crystal  system  method  maximum Cl–Ta–I valence angle [°]
gaseous TaCl4I  name: tetrachloroiodotantalum  ωB97X-D3(BJ)  119